Ti-for-Ni substitution at the CSL interface of NiAl(110) and WC-type TaN(0001) (Ta-terminated), one solute atom per 1.51 nm², matched at 13:20 surface cells, rotated by 16.1°, TaN strained by 1.5% and -0.6% by r2SCAN (remark: this method missed its lab check; an idealized interface, with no sites tried inside the TaN; the host has moments that may be an artifact; the conductor would break within itself first) -> Rice-Wang change in work of separation per solute atom, solute on the TaN fracture surface (negative if embrittling) -0.15 eV, change in ideal work of separation per unit area on solute segregation, solute remaining on the TaN surface -0.02 J/m²
monoclinic zirconium(IV) oxide (space group P2_1/c), Sn incorporated on the Zr sublattice, net spin 0 μB at charge 0 and 1 μB at charge -1 by r2SCAN (remark: one charge is never the lowest (negative U); from an extrapolated curve; such barriers missed their lab check, and real ones can be far lower) -> electron capture barrier Eb (classical, CCD, initial charge state q = 0) 0.09 eV, Marcus barrier for conduction-band electron capture by the 0 charge state 0.12 eV
N vacancy with added O near the interface of Si3N4 on the polar faces of Al0.25Ga0.75N, 3.9 Å into the Al0.25Ga0.75N from interface 1, the metal face, (0001), of Al0.25Ga0.75N against Si3N4 by HISS (remark: one site in one model; the same calculation in HSE06 missed its lab check) -> (+1/-1) charge transition level above the VBM of Al0.25Ga0.75N 4.37 eV
Ru(CH3)Cl3* + H* → RuCl3* + CH4* step on the (110) surface of RuAl with mixed Al/Ru termination by RPBE//rev-vdW-DF2 (remark: this method puts whole depositions too far uphill) -> reaction energy with each species adsorbed separately 0.44 eV
vitreous TiO2, one H2O molecule, at one cell's bottleneck, in a ring of 7 Ti and 7 O atoms, centred 1.6 Å from the nearest atom of the undisturbed glass, closest contact H to O 1.48 Å, at the transition state by r2SCAN+rVV10 (remark: a learned potential made the glass; bonds of the glass change; for the intact gas, which may also react with the glass; a lower path may be missing) -> sum of the net Bader charges of the molecule's atoms 0.01 e, maximum intramolecular bond length d_max 1.000 Å, maximum host-atom displacement 1.13 Å, strain energy of the glass network 2.28 eV
excess oxygen atom in a-Cu50Ta50, in one cell, at the highest saddle of the easiest endless path, with nearby atoms Ta 1.98, Cu 2.02, Ta 2.06, Ta 2.18, Ta 2.46 Å away by r2SCAN (remark: a learned potential made the glass) -> O Bader charge -1.29 e, rough estimate of the partial volume of oxygen 7.9 Å^3, largest displacement of any host atom (here Cu) 0.54 Å
gaseous Cr(CO)4(NH3), name: amminetetracarbonylchromium by ωB97M-V without VV10//ωB97X-D3(BJ) -> μ 7.22 D
the reaction Hf(NH3)Br2* → HfBr2* + NH3* on Hf/N-terminated HfN(100) by harmonic transition-state theory on rev-vdW-DF2 (remark: this method missed its lab check on barriers) -> log10 of the forward rate coefficient in s⁻¹ at 200 °C 5.3, log10 of the forward rate coefficient in s⁻¹ at 300 °C 6.6, log10 of the forward rate coefficient in s⁻¹ at 400 °C 7.5, log10 of the reverse rate constant in s⁻¹ at 300 °C, per site at unit coverages 5.8
the third transition state in the aqueous oxidation of the Ga-As bond of Ga(OH)2(H2O)-AsH2 (a cluster model of GaAs) by H2O2, 4 further explicit waters, etchant at 1 mol/L, multistep oxidation; at this point: Ga-O forms and Ga-As breaks by ωB97M-V/SMD//B3LYP-D4 -> bond order (Wiberg) of the nascent Ga–O bond 0.13
shorted MIM capacitor with a wurtzite Al0.67Sc0.33N(0001) dielectric and Pt(111) electrodes, 8 cation planes thick, ordered alloy with zigzag chains of the rarer cation, fcc Pt strained to fit the film, abrupt single-domain model, polarized from bottom to top, with one N vacancy in the layer of cation plane 5 from the bottom, one per 55 Å², neutral cell by LDA on r2SCAN+rVV10 geometries (remark: not checked against measurements) -> E_f(vacancy) (vs. N2 at 0 K, uncorrected) 3.98 eV
amorphous SiBCN with 8 at.% H (Si28B24N54C8H10 model), reaction B-C + CH3OH → B-OCH3 + H-C of one molecule with one B-C bond, at one 1.65 Å bond picked for a low transition state, with the attacked B bonded to 2 N and 1 C, and the leaving C to 3 B and 1 Si at angles of 103°, 113° and 117° to the bond by transition-state theory on r2SCAN+rVV10 (remark: not checked against measurements; the glass is a bond-switching model; this glass's gap and easiest reactions may be those of defects; no tunnelling or back reaction) -> log10(k/s⁻¹) at 400 °C, with the molecule already next to the bond 2.0, log10 of the number of reactions per bond per second at 400 °C when equilibrated with the gas at 1 bar -2.3, log10(k/s⁻¹) at 900 °C, with the molecule already next to the bond 6.7, log10 of the number of reactions per bond per second at 900 °C when equilibrated with the gas at 1 bar 0.5
Si-Si oxidation in SiF3-SiH3 (Si cluster model) by aqueous H2O2 + HF, 3 further explicit waters, etchant at 1 mol/L, its parts already together, multistep oxidation by ωB97M-V/SMD//B3LYP-D4 (remark: this method missed its lab check) -> largest free energy barrier at 25 °C measured from the reactants or any preceding minimum 65.3 kJ mol⁻¹, log10 of the per-bond transition state theory rate in s⁻¹ at 25 °C with 1 M preformed etchant complex 1.3
amorphous indium gallium zinc oxide with an atomic ratio of In:Ga:Zn = 1:4:1, Ga atom (bonded to 4 O; 2.70 Å from the defect) at an O vacancy holding one H (charge -1; as H on metal; the missing O was bonded to 2 Ga and 1 Zn; nearest metals Ga at 1.3 Å, Ga at 1.7 Å, Zn at 2.1 Å, Ga at 3.0 Å and Ga at 3.5 Å) by r2SCAN (remark: not checked against measurements; a learned potential made the glass; metals trap two of the electrons, and in HSE06 such forms are almost never as stable as charge +1; without the cell's charged background, about 0.2 eV higher per unit of positive charge; with the core hole its sign may differ) -> ΔEB(Ga 1s, initial state) with respect to the pristine-film Ga average 0.34 eV, ΔEB(Ga 1s, initial state) with respect to the same site in the defect-free cell 0.15 eV
gaseous Ir(C5Me5)(CO)2, name: dicarbonyl(pentamethylcyclopentadienyl)iridium by binary-encounter-Bethe (BEB) theory on G0W0 levels//ωB97X-D3(BJ) (remark: not checked against measurements) -> total electron ionization cross section at 8 eV 0.298 Å², total electron ionization cross section at 10 eV 1.45 Å², total electron ionization cross section at 12 eV 3.17 Å², total electron ionization cross section at 15 eV 6.59 Å², total electron ionization cross section at 20 eV 15.0 Å², total electron ionization cross section at 30 eV 27.2 Å²
amorphous Si3N4 surface terminated with 4.3 NH2 and 4.3 NH per nm², etch step (*N)Si(OH)3 + H2O(g) + H2O(g) → *NH + H2O(g) + Si(OH)4(g) (H2O breaking the last Si-N back bond, with a second H2O as the proton's relay; once the site has reacted with 2 H2O), at the Si that starts bonded to O at 1.63, O at 1.64, O at 1.64 and N at 1.71 Å, whose 1.71 Å bond breaks, 1.16 nm² cell by r2SCAN+rVV10 (remark: its edge-sharing tetrahedra may be unusually reactive; one patch of a glass that a learned potential made; one site of one small amorphous model; the surface is metastable, as it has a lower form) -> top of the slab's occupied states relative to vacuum at the end of the step, with any evolved gas removed -4.45 eV, lowest unoccupied energy level of the slab relative to vacuum after the reaction step and removal of any gaseous product -0.76 eV, change in perpendicular dipole moment per cell from the starting surface to the end of the step (positive towards the vacuum, any evolved gas removed) 0.38 e Å
HF-modified H:Si(100)-(2×1) (5.1 added HF/nm², originally one H per dimer atom), recoil ejection of SiF3 from the surface, kick along the outward normal to the group SiF3 as a whole, which has 1 Si-Si bond to the surface and whose Si lies 1.48 Å below the highest atom, 1.18 nm² cell at 0 K by r2SCAN (remark: this method missed its lab check on differences between elements' cohesive energies) -> neutral SiF3 removal energy at frozen geometry 3.24 eV
SiO2 on biaxially strained Si0.75Ge0.25(001) (in-plane lattice constant of Si), Si dangling bond (backed by two Si and one Ge, a model of the Pb1 centre) near the interface, 1.0 Å into the Si0.75Ge0.25 from interface 1, total charge -1, reaction: Si-H → bare Si + H in a nearby bond by HISS (remark: one path at one site in one model; the products have a lower arrangement; the same calculation in HSE06 missed its lab check) -> reverse barrier 0.34 eV
amorphous indium gallium zinc oxide with an atomic ratio of In:Ga:Zn = 3:2:1, Ga atom (neighbours O at 1.79, 1.80, 1.83 and 1.95 Å; nearest metal In at 3.02 Å; 2.36 Å from the defect) at interstitial H (charge +1; as a hydroxyl; nearest metals Ga at 2.4 Å, In at 2.5 Å, In at 2.8 Å, In at 2.9 Å and In at 3.0 Å) by r2SCAN ΔSCF (remark: not checked against measurements; a learned potential made the glass; without the cell's charged background, about 0.2 eV higher per unit of positive charge) -> EB(Ga 2p) − ⟨EB(Ga 2p, defect-free film)⟩ 0.26 eV
amorphous indium gallium zinc oxide with an atomic ratio of In:Ga:Zn = 2:1:1, O atom (bonded to 3 In and 1 Ga; 3.41 Å from the defect) at interstitial H (charge -1; as H on metal; nearest metals In at 1.8 Å, In at 1.9 Å, Zn at 2.7 Å, Zn at 3.0 Å and In at 3.2 Å) by r2SCAN (remark: such values missed their lab check; a learned potential made the glass; usually not the lowest form at this charge) -> C_Q(¹⁷O) 1.94 MHz, EFG asymmetry parameter η 0.76
atomic N adsorbed on GaN(10-10), with one F on each top Ga and one H on each top N, coverage 1.01 per nm², reacted: NH (with H from the surface, on Ga and N) by HSE06-D3//r2SCAN+rVV10 (remark: not checked against measurements; other products may be lower) -> reactive chemisorption energy, gas-phase reference (negative = exothermic) -1.94 eV
polar o-HfO2 with 6.25% of the cations replaced by Sc and 1.56% of the O sites left vacant as compensation, (111) film at +2% biaxial strain, one quasi-random Hf30Sc2O63 cell, uniform polarization reversal with the polar and spacer layers swapping roles by r2SCAN+rVV10 -> anion switching displacement relative to the cations (mean) 0.493 Å, effective anion charge averaged over the switching path -1.93 e
the transition state of the gas-phase silylation IrCl(CO)3 + SiH2Cl2 → Ir(SiHCl2)(CO)3 + HCl, singlet path, step 1 of 2 by ωB97X-D3(BJ) -> Ir–Cl separation for the bond that undergoes scission in the reaction 2.37 Å, Mayer bond order (MBO) of the Ir–Cl bond cleaved during the reaction 0.71, H–Si separation for the bond that undergoes scission in the reaction 1.54 Å, Mayer bond order (MBO) of the H–Si bond cleaved during the reaction 0.81, Ir-Si bond distance (bond that forms during the reaction) 2.85 Å, Mayer bond order of the Ir–Si bond formed in the reaction 0.14
clean AlN(10-10), N atom (bonded to N, and to N of the surface) of intact adsorbed N2O, coverage 1.08 per nm² by PBEsol ΔSCF on r2SCAN+rVV10 geometries (remark: not checked against measurements) -> N 1s binding energy minus that of N bonded to N in gaseous N2O -3.49 eV
transition state of the gas-phase ligand exchange Rh(EtCp)(CO)2 + AlH3 → RhH(CO)2 + AlH2(EtCp), singlet path, step 2 of 2 by ωB97X-D3(BJ) -> imaginary frequency ν‡ (absolute value) 228 cm-1, length of the additional Rh-Al bond between the two reactants 2.52 Å, Mayer bond order of the additional Rh–Al bond between the two reactants 0.41, length of the additional Rh-H bond between the two reactants 2.23 Å, Mayer bond order of the additional Rh–H bond between the two reactants 0.15, Hirshfeld charge of the first reactant fragment 0.09 e